First-principles data

formula, space group, system, functional, result
HfNiZn11, "P-1, #2", -, r²SCAN+SOC, electronic DOS in a window of about ±0.4 eV centered on the Fermi energy 0.296 states/eV per atom
Fe9PtNi2, P4/mmm, "Ag substituting for Fe (next to 8 Fe), 1 in 18", DFT-PBEsol, a-axis lattice constant 3.595 Å; unit-cell edge length c 10.84 Å; mean dopant–neighbour distance over the 8 closest atoms 2.565 Å; relative change in volume per atom 0.941 %